{"formula": "MgNbO4", "sg": "P-1, triclinic", "xc": "DD-RSH-CAM", "calculated Eg (DD-RSH-CAM) [eV]": 6.24}
{"formula": "Y2MoRu3", "sg": "R-3m, rhombohedral", "xc": "r2SCAN+rVV10", "volumetric mass density [g/cm³]": 8.87, "signed distance to the hull of all other phases (positive above) [meV atom⁻¹]": -22, "crystal binding energy relative to isolated atoms [eV per atom]": 6.07, "DOS at the Fermi level [per eV per atom]": 0.66}
{"formula": "Tl2CoF4", "sg": "I4/mmm", "xc": "r2SCAN", "atomic volume [A^3/atom]": 16.8}
{"formula": "Zn2GaO2N", "sg": "Cmc21", "case": "interstitial Mg", "xc": "a hydrogen-like model (on r2SCAN's band mass)", "remark": "a hydrogen-like estimate", "donor ionization energy [eV]": 0.03, "ionization energy of the deepest defect level, measured from the nearer band edge [eV]": 0.11}
{"formula": "BaPdBi", "sg": "P-6m2", "xc": "r2SCAN", "elastic shear modulus [GPa]": 17, "Young's modulus E [GPa]": 45}
{"formula": "InNbO3", "sg": "R-3", "case": "neutral O vacancy, O-rich", "xc": "r2SCAN+rVV10", "formation enthalpy [eV]": 5.54}
{"formula": "LiSr2NiN2", "sg": "P42/mnm", "xc": "r2SCAN", "calculated energy gap [eV]": 0.00}
{"formula": "η-W3Fe3N", "xc": "r2SCAN", "formation energy from the elements [eV per atom]": -0.05}
{"formula": "Sm2RuGa3", "sg": "P63/mmc", "xc": "r2SCAN", "volumetric mass density [g/cm³]": 8.79, "signed distance to the hull of all other phases (positive above) [meV atom⁻¹]": 6, "DOS at the Fermi level [per eV per atom]": 0.30}
{"formula": "CuPbAs", "sg": "P4/nmm, tetragonal", "xc": "r2SCAN", "elastic shear modulus [GPa]": 8, "Young's modulus E [GPa]": 23}
{"formula": "La2GeS", "sg": "I41/amd, tetragonal", "case": "(100) surface", "xc": "r2SCAN", "specific surface energy [J/m2]": 0.66}
{"formula": "ScRh3B", "sg": "Pm-3m, cubic", "case": "(111) surface", "xc": "r2SCAN", "specific surface energy [J/m2]": 2.30}